Compound; Symmetry; Theory; Result
Nb5Pd4As4; I4/m; DFT-PBEsol; "resistivity at 300 K (a) 90 μΩ cm; resistivity at 300 K (c) 85 μΩ cm"
LiYCu2P2 (lithium yttrium copper phosphide); #164; DFT-r2SCAN; "resistivity at 300 K (a) 40 μΩ cm; resistivity at 300 K (c) 41 μΩ cm"
MgCrPd6; P4/mmm; DFT-PBEsol; "resistivity at 300 K (a) 24 μΩ cm; resistivity at 300 K (c) 36 μΩ cm"
CrB-type ThCo; -; DFT-r2SCAN; "resistivity at 300 K (a) 14 μΩ cm; resistivity at 300 K (b) 32 μΩ cm; resistivity at 300 K (c) 15 μΩ cm"
La2PdCuGe4 (lanthanum palladium copper germanide); #38; DFT-r2SCAN; "resistivity at 300 K (a) 46 μΩ cm; resistivity at 300 K (b) 41 μΩ cm; resistivity at 300 K (c) 81 μΩ cm"
intermetallic SrAu2Al2; #129; DFT-r2SCAN; "resistivity at 300 K (a) 19 μΩ cm; resistivity at 300 K (c) 48 μΩ cm"
intermetallic Sc4RhIr2; #166; DFT-r2SCAN; "resistivity at 300 K (a) 24 μΩ cm; resistivity at 300 K (c) 20 μΩ cm"
WMo3; R-3m; PBEsol+SOC; "resistivity at 300 K (a) 5.7 μΩ cm; resistivity at 300 K (c) 5.6 μΩ cm"
intermetallic LaPtAgAl2; #129; DFT-r2SCAN; "resistivity at 300 K (a) 28 μΩ cm; resistivity at 300 K (c) 79 μΩ cm"
PrNiGe2; Cmcm; DFT-r2SCAN; "resistivity at 300 K (a) 21 μΩ cm; resistivity at 300 K (b) 37 μΩ cm; resistivity at 300 K (c) 20 μΩ cm"
CoPd; Cmcm; DFT-PBEsol; "resistivity at 300 K (a) 3.4 μΩ cm; resistivity at 300 K (b) 3.9 μΩ cm; resistivity at 300 K (c) 3.6 μΩ cm"
BaPtGe3; I4mm; PBEsol+SOC; "resistivity at 300 K (a) 19 μΩ cm; resistivity at 300 K (c) 27 μΩ cm"
SrPtSi3 (strontium platinum silicide); #107; PBEsol+SOC; "resistivity at 300 K (a) 20 μΩ cm; resistivity at 300 K (c) 28 μΩ cm"
Sc2Pt; Pnma; PBEsol+SOC; "resistivity at 300 K (a) 250 μΩ cm; resistivity at 300 K (b) 120 μΩ cm; resistivity at 300 K (c) 160 μΩ cm"
intermetallic La3MgIn2; #164; DFT-r2SCAN; "resistivity at 300 K (a) 140 μΩ cm; resistivity at 300 K (c) 140 μΩ cm"
Sc3As2Te; #139; DFT-r2SCAN; "resistivity at 300 K (a) 21 μΩ cm; resistivity at 300 K (c) 23 μΩ cm"
ordered ScSe0.75S0.25; #65; DFT-r2SCAN; "resistivity at 300 K (a) 84 μΩ cm; resistivity at 300 K (b) 61 μΩ cm; resistivity at 300 K (c) 47 μΩ cm"
Sr2Sn2AsP; #99; DFT-r2SCAN; "resistivity at 300 K (a) 39 μΩ cm; resistivity at 300 K (c) 200 μΩ cm"
Co8Al; I4/mmm; DFT-PBEsol; "resistivity at 300 K (a) 4.3 μΩ cm; resistivity at 300 K (c) 4.2 μΩ cm"
intermetallic SrPt3Al2; #191; PBEsol+SOC; "resistivity at 300 K (a) 35 μΩ cm; resistivity at 300 K (c) 5.8 μΩ cm"
SnNb3S6 (tin niobium sulfide); #182; DFT-r2SCAN; "resistivity at 300 K (a) 52 μΩ cm; resistivity at 300 K (c) 830 μΩ cm"
NdRe4Si2 (neodymium rhenium silicide); #58; DFT-PBEsol; "resistivity at 300 K (a) 310 μΩ cm; resistivity at 300 K (b) 210 μΩ cm; resistivity at 300 K (c) 26 μΩ cm"
ScFe6Sn4Ge2 (scandium iron tin germanide); #191; DFT-PBEsol; "resistivity at 300 K (a) 150 μΩ cm; resistivity at 300 K (c) 170 μΩ cm"
FeRh4Si2 (iron rhodium silicide); #166; DFT-PBEsol; "resistivity at 300 K (a) 9.4 μΩ cm; resistivity at 300 K (c) 12 μΩ cm"